ωB97M-V without VV10//ωB97X-D3(BJ) run on gaseous IrCl4, name: iridium tetrachloride finished: dipole moment = 0.00 D
ωB97M-V//ωB97X-D3(BJ) run on gas-phase electron-impact dissociative ionization SiCl3(OH) + e⁻ → Cl⁺ + SiCl2(OH) + 2e⁻ (remark: not checked against measurements) finished: minimum energy thermochemically required for the reaction at 0 K = 17.85 eV
optB88-vdW//rev-vdW-DF2 run on the reaction Co(cyclo[CCHCHCHCH])(CO)2* → Co(CO)2* + cyclo[CCHCHCHCH]* on Co/Si-terminated CoSi(100) (remark: this method puts whole depositions too far uphill) finished: reaction energy with each species adsorbed separately = 0.13 eV
HSE06 on r²SCAN geometries run on amorphous InGaZnO_x (In/Ga/Zn molar ratio 3/1/1), O atom (bonded to 2 Ga and 1 Zn; 3.25 Å from the defect) at interstitial H (charge +1; as a hydroxyl; nearest metals In at 2.6 Å, In at 2.6 Å, In at 3.0 Å, Ga at 3.2 Å and In at 3.8 Å) (remark: such values missed their lab check; a learned potential made the glass) finished: ¹⁷O NMR quadrupolar coupling parameter C_Q = 3.52 MHz
HSE06 hybrid DFT run on B2 Mo2 Os1 in Pnnm, r2SCAN cell and atomic positions, with b > a > c finished: ballistic-limit conductance per cross-sectional area, current crossing the (111) plane = 0.679 ×10¹⁵ S/m²
DD-PBE0 run on O interstitial in 2:3:1 (In:Ga:Zn) amorphous In-Ga-Zn oxide, site optimized at q = 0 to a peroxide unit, with Ga neighbors 1.93 and 1.96 Å from one O and 2.00 and 2.07 Å from the other (remark: a learned potential made the glass; not checked against measurements, and a related check on crystals missed; one site in one model; includes a lasting rearrangement of the glass) finished: (2-/0) thermodynamic transition level below the conduction band edge = 1.29 eV, (2-/0) thermodynamic transition level above the valence band edge = 2.39 eV
transition-state theory on rev-vdW-DF2//r²SCAN+rVV10 run on bare Ru(0001), tris(dimethylamino)silane adsorbed on a full inhibitor layer of aniline (bound by aniline → C6H6N* + ½ H2; 1.9 per nm²), less one molecule per cell,, 1.57 nm² cell (remark: not checked against measurements; with estimated vibrations) finished: Arrhenius parameter Ea of molecular desorption at 250 °C = 1.05 eV, decadic logarithm of the molecular desorption rate constant in s⁻¹ at 150 °C = 8.5, decadic logarithm of the molecular desorption rate constant in s⁻¹ at 250 °C = 10.9, decadic logarithm of the molecular desorption rate constant in s⁻¹ at 350 °C = 12.5
HSE06 on r²SCAN+rVV10 geometries run on lanthanum replacing hafnium paired with a vacancy of oxygen at the 180-degree domain wall on (100) in polar orthorhombic (Pca21) Hf0.5Zr0.5O2, with the tetragonal pattern reversed and the polar layers in register, cations ordered in planes that alternate along c, charge +1, defect at (0, 0, 0) and (-0.25, -0.25, 0.25) of the non-polar parent's cell, 3-fold O site, one defect per 51 Å² of wall, wall moving with oxygen crossing the cation plane (remark: not checked against measurements) finished: ΔE‡ for motion of the undefected domain wall, same area of wall = 0.106 eV
optB88-vdW//r²SCAN+rVV10 run on a-HfO2 slab with 6.7 surface OH per nm², reaction O-H* + Hf(MeCp)2Me(OMe) → O-Hf(MeCp)2(OMe)* + CH4 (Hf(MeCp)2Me(OMe) = methoxo(methyl)bis(methylcyclopentadienyl)hafnium) at a full inhibitor layer of bis(dimethylamino)dimethylsilane (bound by SiMe2(NMe2)2 + H* → SiC4H12N* + C2H7N; 1.7 per nm²), less one molecule per cell,, simulation cell cross-section 1.19 nm² (remark: not checked against measurements; a spectator ligand has slipped on or left its metal; one patch of a glass that a learned potential made) finished: transition-state energy referenced to the reactants at infinite separation = 0.05 eV, activation barrier from the adsorbed state = 1.75 eV, transition-state destabilization by the inhibitor (positive if raised), inhibited minus uninhibited surface at their respective best sites = 0.69 eV, reaction energy with the products still adsorbed, referenced to the separated reactants = -2.37 eV, overall reaction energy, separated reactants to separated products = -2.08 eV
rev-vdW-DF2 run on transfer of CO from adsorbed Ni(CO) to the Ni/Si-terminated NiSi(111) surface, leaving Ni* (remark: this method puts whole depositions too far uphill) finished: reaction energy with each species adsorbed separately = 0.84 eV
ωB97M-V//r²SCAN+rVV10 run on atomic Cl adsorbed on dried amorphous SiO2, with strained, exposed Si and 1.4 free OH per nm², coverage 0.69 per nm² (remark: the same calculation in r2SCAN+rVV10 missed its lab check; one small patch, and a learned potential made the glass; the surface is metastable, as it has a lower form) finished: E_ads (negative for stable adsorption) = -0.52 eV, adsorption energy referenced to half a gas-phase Cl2 molecule = 0.73 eV
scalar-relativistic r²SCAN run on Co + Pd system (two neutral atoms in free space), lowest state found, a positive value means Pd is the positive end of the dipole finished: dipole moment function μ(R) at R = 0.3 Å = 0.37 D, dipole moment function μ(R) at R = 0.35 Å = 2.46 D, dipole moment function μ(R) at R = 0.4 Å = 2.67 D, dipole moment function μ(R) at R = 0.45 Å = 3.08 D, dipole moment function μ(R) at R = 0.5 Å = 5.37 D, dipole moment function μ(R) at R = 0.6 Å = 0.42 D
r2SCAN meta-GGA run on Si4O5N2/Si(001), Si dangling bond (backed by three Si, a model of the Pb1 centre) with added O near the interface, at a depth of 1.1 Å in the Si from interface 2 (remark: one site in one model; one charge is only metastable; a lower structure may be missing; the passivant also bonds to other atoms; a nearby site is lower; a lower state of another sort isn't counted; includes a wider rearrangement of the stack; the same calculation in HSE06 missed its lab check) finished: ε(+1/0) − E_VBM, Si = -0.09 eV, ε(+1/-1) − E_VBM, Si = -0.19 eV, ε(0/-1) − E_VBM, Si = -0.29 eV
RPBE on rescaled rev-vdW-DF2 geometries run on Cl(ads) on the Cu (111) facet, Cl areal density 2.0 nm⁻², minimum-energy site (remark: the same calculation in rev-vdW-DF2 missed its lab check on pure metals) finished: adsorption energy (Cl taken from gaseous HCl minus ½ H2, negative if exothermic) = -0.74 eV
binary-encounter-Bethe (BEB) theory on Hartree-Fock orbitals with an ωB97M-V threshold run on gaseous CoF2(OH), name: difluoro(hydroxo)cobalt (remark: not checked against measurements; Hartree-Fock's electronic state may differ from DFT's) finished: electron-impact ionisation rate coefficient for Maxwellian electrons at kT = 2 eV = 2.1e-17 m³/s, electron-impact ionisation rate coefficient for Maxwellian electrons at kT = 3 eV = 3e-16 m³/s, electron-impact ionisation rate coefficient for Maxwellian electrons at kT = 5 eV = 3.2e-15 m³/s, electron-impact ionisation rate coefficient for Maxwellian electrons at kT = 10 eV = 2.5e-14 m³/s
ωB97M-V//r²SCAN+rVV10 run on NMe3 adsorbed on amorphous Si3N4 with 4.3 NH2 and 4.3 NH per nm², coverage 0.86 per nm², intact (remark: not checked against measurements; one small patch, and a learned potential made the glass; the surface is metastable, as it has a lower form) finished: E_ads (negative for stable adsorption) = -0.62 eV
HSE06 on r²SCAN geometries run on amorphous phase of InGaZnO4 (270 K/ps quench), 24 Ga atoms, pristine structure from quench run 1 (remark: such values missed their lab check; a learned potential made the glass) finished: ⁷¹Ga C_Q magnitude averaged over all sites = 17.2 MHz, magnitude of the ⁷¹Ga quadrupole coupling constant C_Q averaged over the 18 atoms with 4 O nearest neighbors = 19.0 MHz, magnitude of the ⁷¹Ga quadrupole coupling constant C_Q averaged over the 5 atoms with 5 O nearest neighbors = 13.1 MHz
r²SCAN+rVV10 run on polar orthorhombic Hf0.5Zr0.5O2 whose cation sites are 12.5% Gd and 6.25% Ce, with 3.12% of the O sites vacant to compensate, cell and ions relaxed to zero stress, single Hf13Zr13Gd4Ce2O62 SQS cell (remark: the polar phase is strongly distorted; a more distorted form of the stress-free polar phase is lower) finished: Born effective charge Z* of Gd (average) = 4.06 e, Born effective charge Z* of Hf (average) = 5.23 e, Born effective charge Z* of Zr (average) = 5.34 e, Born effective charge Z* of Ce (average) = 5.36 e, Born effective charge Z* of O (average) = -2.65 e
ωB97X-D3(BJ) run on reactant complex of the gas-phase reaction Ru(C2H5)Cp(CO)2 + C6H5OH → Ru(OC6H5)(C2H5)(CO)2 + CpH, singlet; second reactant: a molecular model of a phenolic hydroxyl; surface modeled: an oxidised carbon mask, or a resist finished: entropy minus the summed entropies of the isolated reactants, all at 1 bar and 298 K = -178.3 J/(mol K), q_Hirshfeld (first reactant fragment) = -0.02 e
r²SCAN + T-matrix run on diamond (C), Ca_C center, q = -1, 1 unpaired spin (remark: not checked against measurements; leaves out scattering by the defect's spin or reorientation) finished: frequency of resonant phonon scattering = 3.8 THz
r²SCAN on r²SCAN+rVV10 geometries run on adsorbate-free Rh (111) facet, intact adsorbed CF3, 1.01 nm⁻² coverage finished: work function with the adsorbate present = 5.59 eV
HSE06 hybrid DFT run on H_O in a-InZnO (In:Zn = 5:1) (remark: a learned potential made the glass; not checked against measurements; only 10 of 21 sites gave a value; in r2SCAN it would probably ionise first at most sites) finished: SD over sites of the lowest one-hop barrier, H moving among the metal atoms, q = +1 = 0.60 eV
B2GP-PLYP-D3(BJ)//ωB97X-D3(BJ) run on the gas-phase ion-pair formation e⁻ + C5F12 → CF3CFCF2CF2CF3⁺ (rearranged) + F⁻ + e⁻, parent molecule: perfluoropentane (remark: not checked against measurements) finished: minimum energy thermochemically required for the reaction at 0 K = 10.74 eV
PBE0-D3(BJ)//ωB97X-D3(BJ) run on gas-phase electron-impact dissociative ionization RuO3F2 + e⁻ → F⁺ + RuO3F + 2e⁻ (remark: not checked against measurements; the double hybrid and the other functionals disagree) finished: minimum energy thermochemically required for the reaction at 0 K = 19.13 eV
harmonic transition-state theory on r²SCAN+rVV10//rev-vdW-DF2 run on splitting of CHCCHCC* into co-products CHCCH* and C2* on the (110) face of molybdenum (remark: the same calculation in rev-vdW-DF2 missed its lab check on barriers; the barrier may be too low, as DFT didn't follow the whole path) finished: log10(k1/s⁻¹), forward step, T = 200 °C = 4.2, log10(k1/s⁻¹), forward step, T = 300 °C = 5.7, log10(k1/s⁻¹), forward step, T = 400 °C = 6.8, common logarithm of the rate constant of the back reaction in s⁻¹ per site, at 300 °C and unit coverages = 0.1
r²SCAN+rVV10 run on Se-site P in free-standing 1T-SnSe2 single layer (remark: a lower bound, as the guest's own compounds aren't counted; not checked against measurements) finished: E_f (q = 0), Sn-rich, μ_P from black P = 1.53 eV, E_f (q = 0), Se-rich, μ_P from black P = 2.09 eV
r2SCAN meta-GGA run on bixbyite In2O3, (V_O + Mg_In) complex, most stable geometry for each charge state (remark: not checked against measurements) finished: lowest principal value of the force dipole tensor at defect charge q = +1, Fermi level at the top of the valence band (positive when it dilates the crystal) = -4.6 eV, elastic dipole P_mid (intermediate eigenvalue, positive for outward expansion of the crystal), charge +1, EF = VBM = -1.4 eV, largest elastic dipole eigenvalue at charge +1, Fermi energy at the valence-band maximum (positive if the lattice expands) = -0.2 eV
r²SCAN+rVV10 run on TiN(111) capped by 1 ML O in the next-layer N positions, with one in three O bearing H, reaction O-H* + Hf(NO3)4 → O-Hf(NO3)3* + HNO3, simulation cell cross-section 0.93 nm² (remark: not checked against measurements; the gaseous product is hardly bound there) finished: reaction energy with the products still adsorbed, referenced to the separated reactants = -0.76 eV
PBE0-D3(BJ) run on gaseous AlH2(CH3CH(CH3)O) finished: center-to-ligand Al-O distance = 1.687 Å, center-to-ligand Al-H distance = 1.584 Å, partial charge on the central Al from intrinsic atomic orbitals = 0.96 e, q_Bader of the central Al = 2.31 e
HSE06-D3(BJ)//r²SCAN+rVV10 run on a-Ta2O5 slab with 4.7 surface OH per nm², reaction O-[C3H9Si]* + MoCl5 → O-MoCl4* + [C3H9Si]Cl at a full inhibitor layer of (dimethylamino)trimethylsilane (bound by SiMe3(NMe2) + H* → SiC3H9* + C2H7N; 3.9 per nm²), simulation cell cross-section 1.27 nm² (remark: not checked against measurements; a higher saddle may lie on the way; an unconfirmed saddle; one patch of a glass that a learned potential made; other bonds change too; the slab has a lower form) finished: transition-state energy referenced to the reactants at infinite separation = 2.05 eV, activation barrier from the adsorbed state = 2.70 eV
HSE06 on r²SCAN geometries run on amorphous InGaO_x (In/Ga = 1/1), O atom (bonded to 3 Ga at 1.86 to 1.95 Å), pristine structure from quench run 2 (remark: such values missed their lab check; a learned potential made the glass) finished: ¹⁷O NMR quadrupolar coupling parameter C_Q = 6.26 MHz
r2SCAN meta-GGA run on amorphous In-Ga-Zn oxide (In:Ga:Zn = 2:2:1), In atom (neighbours O at 2.15, 2.18, 2.18, 2.18 and 2.31 Å; H at 1.89 Å; nearest metal Ga at 3.02 Å; 1.89 Å from the defect) at interstitial H (charge -1; as H on metal; nearest metals In at 1.9 Å, In at 1.9 Å, Zn at 3.0 Å, Ga at 3.3 Å and In at 3.4 Å) (remark: not checked against measurements; a learned potential made the glass; usually not the lowest form at this charge; without the cell's charged background, about 0.2 eV higher per unit of positive charge; with the core hole its sign may differ) finished: initial-state indium 1s core-electron binding energy minus its mean value in the film without defects = 0.03 eV, In 1s BE shift (initial state only, same atom, defective minus pristine) = -0.35 eV